DFT results

HfSi$_{4}$C$_{3}$Ge$_{2}$ (I-4m2), -1% [001] uniaxial strain / LDA / calculated band gap E$_{g}$ 0.00 eV